Simulation summary

According to r2SCAN+SOC, Ti₃VC₃N in Cm has a DOS within ~0.4 eV of E_F of 0.327 states/eV per atom.
According to DFT (PBEsol), SrPd₄Bi₂ in P4₂/mnm has a DOS within ~0.4 eV of E_F of 0.535 states/eV per atom, an arithmetic mean of the Voigt and Reuss shear moduli of 28.79 GPa, a Hill-averaged Young's modulus of 78.71 GPa, an elastic stiffness constant C11 of 109.6 GPa, an elastic stiffness constant C12 of 83.61 GPa and an elastic stiffness constant C13 of 90.23 GPa.
According to r2SCAN-L, Pd₄AuAl in C2/m has a DOS within ~0.4 eV of E_F of 0.536 states/eV per atom.
According to hybrid DFT (HSE06), the point defect Ge_Pb in Th₅Pb₃ in P6₃/mcm (1-in-12 replacement) has a DOS within ~0.4 eV of E_F of 0.541 states/eV per atom.